| crystal | symmetry | functional | mixing enthalpy with respect to F-43m TiMnRhSn and F-43m TiMnIrSn [meV per atom] |
|---|---|---|---|
| orthorhombic Sn3RhIr2Mn3Ti3 | Imm2, no. 44 | RPA@r²SCAN | -12.72 |